## ordered Cs0.2Rb0.8Br (space group Immm)
r2SCAN+D4+SOC results
mean electron effective mass: 0.39 m_e

## InSbS (space group Cm), sheet, 1 layer
TASK results
remark: doubtful
mean electron effective mass: 0.44 m_e

## InSnI3 (space group R-3)
DFT-PBEsol results
remark: doubtful
mean electron effective mass: 0.52 m_e

## CuIn2Se3Cl (space group Cm)
DFT-r2SCAN results
mean electron effective mass: 0.16 m_e

## CsRb2Cr3Se6 (space group Cm)
DFT (LDA) results
remark: doubtful
mean electron effective mass: 0.38 m_e

## CdBr2 (space group P63mc), free-standing 2D crystal, 1 ML
HSE12s results
mean electron effective mass: 0.36 m_e

## BeAg2SnS4 (space group I-4)
r2SCAN+D3(BJ) results
mean electron effective mass: 0.21 m_e

## Hf3PtSe8 (space group C2/m)
r2SCAN+D3(BJ) results
mean electron effective mass: 0.42 m_e